Simulation summary

scalar-relativistic r2SCAN predicts that a neutral Mg atom interacting with a neutral Sb atom in vacuum (interaction energy as a fraction of the bare internuclear repulsion, lowest state identified) (remark: not checked against measurements; the basis may hold a barely bound electron too tightly) has a screening function at r = 0.4 Å of 0.0999.

scalar-relativistic r2SCAN predicts that a neutral Rb atom interacting with a neutral Pd atom in vacuum (interaction energy as a fraction of the bare internuclear repulsion, lowest state identified) (remark: not checked against measurements) has a screening function at r = 2.2 Å of -8.8e-05 and a screening function at r = 2.4 Å of -0.000135.

scalar-relativistic r2SCAN predicts that a neutral H atom interacting with a neutral Li atom in vacuum (interaction energy as a fraction of the bare internuclear repulsion, lowest state identified) (remark: not checked against measurements) has a screening function at r = 0.25 Å of 0.377, a screening function at r = 0.3 Å of 0.331, a screening function at r = 0.35 Å of 0.296, a screening function at r = 0.4 Å of 0.268, a screening function at r = 0.45 Å of 0.242 and a screening function at r = 0.5 Å of 0.215.

scalar-relativistic r2SCAN predicts that a neutral Hg atom interacting with a neutral Tl atom in vacuum (interaction energy as a fraction of the bare internuclear repulsion, lowest state identified) (remark: not checked against measurements) has a screening function at r = 0.45 Å of 0.0404, a screening function at r = 0.5 Å of 0.0313, a screening function at r = 0.6 Å of 0.0199, a screening function at r = 0.7 Å of 0.0132, a screening function at r = 0.8 Å of 0.00898 and a screening function at r = 0.9 Å of 0.00621.

scalar-relativistic r2SCAN predicts that a neutral Li atom interacting with a neutral C atom in vacuum (interaction energy as a fraction of the bare internuclear repulsion, lowest state identified) (remark: not checked against measurements) has a screening function at r = 0.05 Å of 0.754, a screening function at r = 0.07 Å of 0.683, a screening function at r = 0.1 Å of 0.598, a screening function at r = 0.125 Å of 0.540, a screening function at r = 0.15 Å of 0.490 and a screening function at r = 0.2 Å of 0.404.

scalar-relativistic r2SCAN gives a neutral Se atom interacting with a neutral W atom in vacuum (interaction energy as a fraction of the bare internuclear repulsion, lowest state identified) (remark: not checked against measurements; lacks spin-orbit coupling, which matters here) a screening function at r = 1 Å of 0.00538, a screening function at r = 1.1 Å of 0.00377, a screening function at r = 1.2 Å of 0.00265, a screening function at r = 1.3 Å of 0.00183, a screening function at r = 1.4 Å of 0.00120 and a screening function at r = 1.5 Å of 0.000742.

scalar-relativistic r2SCAN predicts that a neutral K atom interacting with a neutral As atom in vacuum (interaction energy as a fraction of the bare internuclear repulsion, lowest state identified) (remark: not checked against measurements) has a screening function at r = 1.1 Å of 0.00903, a screening function at r = 1.2 Å of 0.00650, a screening function at r = 1.3 Å of 0.00466, a screening function at r = 1.4 Å of 0.00335, a screening function at r = 1.5 Å of 0.00242 and a screening function at r = 1.6 Å of 0.00176.

scalar-relativistic r2SCAN predicts that a neutral He atom interacting with a neutral Rb atom in vacuum (interaction energy as a fraction of the bare internuclear repulsion, lowest state identified) (remark: not checked against measurements) has a screening function at r = 1.3 Å of 0.0118, a screening function at r = 1.4 Å of 0.00908, a screening function at r = 1.5 Å of 0.00692, a screening function at r = 1.6 Å of 0.00523, a screening function at r = 1.8 Å of 0.00295 and a screening function at r = 2 Å of 0.00167.

scalar-relativistic r2SCAN gives an isolated pair of neutral Ta and Au atoms (lowest electronic state found, the interaction energy over the bare nuclei's repulsion) (remark: not checked against measurements) a screening function at r = 0.45 Å of 0.0412, a screening function at r = 0.5 Å of 0.0322, a screening function at r = 0.6 Å of 0.0196, a screening function at r = 0.7 Å of 0.0125, a screening function at r = 0.8 Å of 0.00819 and a screening function at r = 0.9 Å of 0.00544.

scalar-relativistic r2SCAN predicts that a neutral Ca atom interacting with a neutral In atom in vacuum (interaction energy as a fraction of the bare internuclear repulsion, lowest state identified) (remark: not checked against measurements) has a screening function at r = 0.6 Å of 0.0425, a screening function at r = 0.7 Å of 0.0288, a screening function at r = 0.8 Å of 0.0200, a screening function at r = 0.9 Å of 0.0144, a screening function at r = 1 Å of 0.0106 and a screening function at r = 1.1 Å of 0.00796.

scalar-relativistic r2SCAN predicts that a neutral Ba atom interacting with a neutral Lu atom in vacuum (interaction energy as a fraction of the bare internuclear repulsion, lowest state identified) (remark: not checked against measurements) has a screening function at r = 2.6 Å of -1.23e-05 and a screening function at r = 2.8 Å of -3.48e-05.

scalar-relativistic r2SCAN predicts that a neutral F atom interacting with a neutral Si atom in vacuum (interaction energy as a fraction of the bare internuclear repulsion, lowest state identified) (remark: not checked against measurements) has a screening function at r = 0.35 Å of 0.166, a screening function at r = 0.4 Å of 0.134, a screening function at r = 0.45 Å of 0.110, a screening function at r = 0.5 Å of 0.0923, a screening function at r = 0.6 Å of 0.0685 and a screening function at r = 0.7 Å of 0.0506.

scalar-relativistic r2SCAN gives a neutral Li atom interacting with a neutral Fe atom in vacuum (interaction energy as a fraction of the bare internuclear repulsion, lowest state identified) (remark: not checked against measurements) a screening function at r = 0.07 Å of 0.607, a screening function at r = 0.1 Å of 0.511, a screening function at r = 0.125 Å of 0.448, a screening function at r = 0.15 Å of 0.396, a screening function at r = 0.2 Å of 0.311 and a screening function at r = 0.25 Å of 0.242.

scalar-relativistic r2SCAN predicts that an isolated pair of neutral Ne and Zn atoms (lowest electronic state found, the interaction energy over the bare nuclei's repulsion) (remark: not checked against measurements) has a screening function at r = 0.15 Å of 0.351, a screening function at r = 0.2 Å of 0.267, a screening function at r = 0.25 Å of 0.212, a screening function at r = 0.3 Å of 0.169, a screening function at r = 0.35 Å of 0.133 and a screening function at r = 0.4 Å of 0.105.

scalar-relativistic r2SCAN predicts that a neutral C atom interacting with a neutral Cd atom in vacuum (interaction energy as a fraction of the bare internuclear repulsion, lowest state identified) (remark: not checked against measurements) has a screening function at r = 1.6 Å of 0.000665, a screening function at r = 1.8 Å of -0.000163 and a screening function at r = 2 Å of -0.000531.

scalar-relativistic r2SCAN predicts that a neutral V atom interacting with a neutral Te atom in vacuum (interaction energy as a fraction of the bare internuclear repulsion, lowest state identified) (remark: not checked against measurements; r2SCAN's free V atom has a configuration that isn't the lowest in CCSD(T)) has a screening function at r = 1.6 Å of 0.00116, a screening function at r = 1.8 Å of 0.000326, a screening function at r = 2 Å of -0.000136 and a screening function at r = 2.2 Å of -0.000366.

scalar-relativistic r2SCAN predicts that an isolated pair of neutral Mg and Ca atoms (lowest electronic state found, the interaction energy over the bare nuclei's repulsion) (remark: not checked against measurements) has a screening function at r = 2.6 Å of 0.000665, a screening function at r = 2.8 Å of 0.000458, a screening function at r = 3 Å of 0.000179, a screening function at r = 3.25 Å of -3.97e-05 and a screening function at r = 3.5 Å of -0.000154.

scalar-relativistic r2SCAN gives an isolated pair of neutral Kr and Sb atoms (lowest electronic state found, the interaction energy over the bare nuclei's repulsion) (remark: not checked against measurements) a screening function at r = 0.3 Å of 0.123, a screening function at r = 0.35 Å of 0.0979, a screening function at r = 0.4 Å of 0.0783, a screening function at r = 0.45 Å of 0.0622, a screening function at r = 0.5 Å of 0.0505 and a screening function at r = 0.6 Å of 0.0348.

scalar-relativistic r2SCAN predicts that a neutral Li atom interacting with a neutral Ta atom in vacuum (interaction energy as a fraction of the bare internuclear repulsion, lowest state identified) (remark: not checked against measurements) has a screening function at r = 0.4 Å of 0.0873, a screening function at r = 0.45 Å of 0.0704, a screening function at r = 0.5 Å of 0.0572 and a screening function at r = 0.6 Å of 0.0387.

scalar-relativistic r2SCAN gives a neutral Co atom interacting with a neutral W atom in vacuum (interaction energy as a fraction of the bare internuclear repulsion, lowest state identified) (remark: not checked against measurements; r2SCAN's free Co atom has a configuration that isn't the lowest in CCSD(T); lacks spin-orbit coupling, which matters here) a screening function at r = 1 Å of 0.00447, a screening function at r = 1.1 Å of 0.00286, a screening function at r = 1.2 Å of 0.00178, a screening function at r = 1.3 Å of 0.00107, a screening function at r = 1.4 Å of 0.000601 and a screening function at r = 1.5 Å of 0.000304.

scalar-relativistic r2SCAN predicts that a neutral O atom interacting with a neutral Cd atom in vacuum (interaction energy as a fraction of the bare internuclear repulsion, lowest state identified) (remark: not checked against measurements) has a screening function at r = 0.5 Å of 0.0705, a screening function at r = 0.6 Å of 0.0464, a screening function at r = 0.7 Å of 0.0310, a screening function at r = 0.8 Å of 0.0211, a screening function at r = 0.9 Å of 0.0145 and a screening function at r = 1 Å of 0.00989.

scalar-relativistic r2SCAN predicts that a neutral Al atom interacting with a neutral Cu atom in vacuum (interaction energy as a fraction of the bare internuclear repulsion, lowest state identified) (remark: not checked against measurements) has a screening function at r = 1.1 Å of 0.00673, a screening function at r = 1.2 Å of 0.00461, a screening function at r = 1.3 Å of 0.00314, a screening function at r = 1.4 Å of 0.00208, a screening function at r = 1.5 Å of 0.00126 and a screening function at r = 1.6 Å of 0.000619.

scalar-relativistic r2SCAN predicts that a neutral N atom interacting with a neutral Au atom in vacuum (interaction energy as a fraction of the bare internuclear repulsion, lowest state identified) (remark: not checked against measurements) has a screening function at r = 0.2 Å of 0.218, a screening function at r = 0.25 Å of 0.168, a screening function at r = 0.3 Å of 0.132, a screening function at r = 0.35 Å of 0.103, a screening function at r = 0.4 Å of 0.0819 and a screening function at r = 0.45 Å of 0.0661.

scalar-relativistic r2SCAN gives a neutral V atom interacting with a neutral Se atom in vacuum (interaction energy as a fraction of the bare internuclear repulsion, lowest state identified) (remark: not checked against measurements) a screening function at r = 0.25 Å of 0.186, a screening function at r = 0.3 Å of 0.145, a screening function at r = 0.35 Å of 0.117, a screening function at r = 0.4 Å of 0.0928, a screening function at r = 0.45 Å of 0.0726 and a screening function at r = 0.5 Å of 0.0578.